Task: estimate the transition-state theory on ωB97M-V//r2SCAN+rVV10 result for the reaction O-H* + Mo(cht)(CO)3 → O-Mo(CO)3(cht·H)* (Mo(cht)(CO)3 = tricarbonyl(cycloheptatriene)molybdenum) on methylated amorphous SiO2 (a model of SiOCH), with 2.8 Si-CH3 and 1.4 OH per nm² (1.45 nm² cell, gas at 10 Pa) (remark: r2SCAN+rVV10 missed its lab check on sticking probabilities; a lower path may exist; a structure isn't fully relaxed; one patch of a glass that a learned potential made; the slab may have a lower form).
Answer: activation energy of the reaction from the adsorbed state, from the local Arrhenius slope at 250 °C 1.01 eV, log10(k/s⁻¹) from the adsorbed state at 250 °C 2.2, log10 of the rate constant of the reverse reaction in s⁻¹ at 250 °C 3.3 and log10 of the forward turnover frequency in s⁻¹ at 250 °C, neglecting the reverse reaction -5.1